Simulation summary

Bi2O2S in Pnnm, +1.5% biaxial strain in the (100) plane by rSCAN => conduction-band effective mass 0.22 mₑ
ordered In$_{0.6}$Al$_{0.4}$P$_{0.6}$As$_{0.4}$ in #160, (0001) plane strained biaxially by -2.4% by DFT (PBEsol) => conduction-band effective mass 0.07 mₑ
TeAsI in #5 by MS1 => conduction-band effective mass 0.38 mₑ
Ga$_{2}$Se$_{2}$Te in #109, (001) plane strained biaxially by +0.75% by DFT-LDA => conduction-band effective mass 0.34 mₑ
Cd2Pb3S3Se2 in Imm2, on the lattice of Cd2Hg3S3Se2 by DFT (r2SCAN) => conduction-band effective mass 0.52 mₑ
CsSrSb in #194 by HSE12 => conduction-band effective mass 0.36 mₑ
ZrS$_{2}$, free-standing 2D crystal by DFT-LDA => conduction-band effective mass 0.50 mₑ
LuAgMo$_{2}$O$_{8}$ in #164, at 15 GPa by DFT (PBEsol) => conduction-band effective mass 1.40 mₑ
Zr$_{2}$SnS$_{6}$ in #164, (0001) plane strained biaxially by -2.4% by r2SCAN+D3(BJ) => conduction-band effective mass 0.52 mₑ
La2GeBr2 in P-3m1 by r2SCAN+D3(BJ) => conduction-band effective mass 0.38 mₑ
Rb$_{3}$NbO$_{4}$ in #121, (100) plane strained biaxially by +4.5% by hybrid DFT (HSE06) => conduction-band effective mass 0.60 mₑ
MgZn2SSe2 in Cmc21 by DFT (r2SCAN) => conduction-band effective mass 0.18 mₑ
alpha-Mg$_{2}$C$_{3}$, (001) plane strained biaxially by -1% by LMBJ => conduction-band effective mass 0.52 mₑ
ordered Ba$_{0.5}$Sr$_{0.5}$TiO$_{3}$ in #225 by DFT (PBEsol) => conduction-band effective mass 0.55 mₑ
Li$_{3}$La$_{3}$Pd$_{2}$PtSi$_{3}$ in #44 by AM05 (remark: doubtful: the gap is so narrow that the bands may be inverted) => conduction-band effective mass 0.32 mₑ
ordered Ge$_{0.4}$Sn$_{0.6}$S$_{0.4}$Se$_{1.6}$ in #156 by r2SCAN+D3(BJ) (remark: doubtful: the gap is so narrow that the bands may be inverted) => conduction-band effective mass 0.66 mₑ